Simulation summary

normal spinel MgAl2O4, Ca_Al defect by r2SCAN with HSE06 band edges + a polaron self-interaction correction (remark: this method missed its lab check on levels) → ZPL (e⁻ capture at q = 0) 5.50 eV, relaxation energy for electron capture in charge state 0 1.13 eV, mean energy of the phonons coupled to electron capture by a center of charge 0 76 meV, lower limit of the Huang-Rhys parameter for electron capture at q = 0 14.9, classical barrier for electron capture by multiphonon emission at a center of charge 0 4.22 eV, emission bandwidth at 300 K for electron capture by a center of charge 0 0.73 eV
2H-MoSe2 in P63/mmc, Ni on Mo's site by r2SCAN+rVV10 with HSE06 band edges (remark: this method missed its lab check on levels) → ZPL (e⁻ capture at q = 0) 0.77 eV, relaxation energy for electron capture in charge state 0 0.05 eV, emission bandwidth at 300 K for electron capture by a center of charge 0 0.12 eV